Calculated properties

According to DFT-LDA, STe<sub>2</sub> (Fmmm) has a computed band gap of 0.00 eV.